Q: What does r2SCAN on HSE06 geometries give for Sc on Hf's site next to interstitial Li in monoclinic HfO2 in P21/c (charge +1, spin 1/2, about C1 symmetry, nucleus: Hf with 7 O at 2.04 to 2.21 Å, 2.21 Å from the atom with the most spin)?
A: The net spin on the atom (in its Voronoi cell) is -0.013 electrons.

Q: What does r2SCAN on HSE06 geometries give for a nearest-neighbor La(Zr)–La(Zr) pair in ordered Hf0.5Zr0.5O2 in Pc (polar orthorhombic phase, Hf and Zr in alternate (001) planes, charge -1, spin 1/2, about C1 symmetry, nucleus: Hf with 7 O at 2.00 to 2.36 Å, 2.08 Å from the atom with the most spin) (remark: this charge is never the stable one)?
A: The net spin on the atom (in its Voronoi cell) is -0.010 electrons.

Task: estimate the r2SCAN on HSE06 geometries result for the Cr(Si) defect in zinc-blende silicon carbide (3C polytype, charge 0, spin 1, about Td symmetry, nucleus: C with 4 Si at 1.89 Å, 3.62 Å from the atom with the most spin, mean of 12 alike).
Answer: net spin on the atom (in its Voronoi cell) 0.000 electrons

Q: What does DD-PBE0 on HSE06 geometries give for Au on Si's site next to Bi on Si's site in diamond cubic Si in Fd-3m (charge +1, spin 3/2, about C3v symmetry, nucleus: Bi with 3 Si at 2.62 Å and 1 Au at 2.75 Å, part of the defect, 2.75 Å from the atom with the most spin) (remark: the ground state is unsure)?
A: The net spin on the atom (in its Voronoi cell) is 0.193 electrons.